r²SCAN+rVV10 gives the reaction O-ZnMe* + H2O → O-Zn(OH)* + CH4 (co-reactant's ligand exchange; following O-H* + ZnMe2 → O-ZnMe* + CH4; the grafted Zn is bonded to one O and two OH of the surface) on hydroxylated β-Ga2O3(010) with 5.8 terminal and 5.8 bridging OH/nm² (A = 1.37 nm² per surface cell) a Bader charge of reacting Zn (TS) of 1.29 e, a Bader charge of reacting C (TS) of -0.42 e, a Bader charge of reacting O (TS) of -1.20 e and a Bader charge of reacting H (TS) of 0.41 e.

r²SCAN+rVV10 gives the ligand transfer F* + AlCl(CH3)2 → CH3* + AlFCl(CH3), which hands CH3 to a top Zn atom (originally bonded to 5 F; already with 1 CH3 in place of as many F) on ZnF2(110) slab (surface area of 1.65 nm² per cell) a q_Bader(Zn, reacting atom) at the TS of 0.98 e, a q_Bader(F, reacting atom) at the TS of -0.86 e, a q_Bader(Al, reacting atom) at the TS of 2.47 e and a q_Bader(C, reacting atom) at the TS of -0.65 e.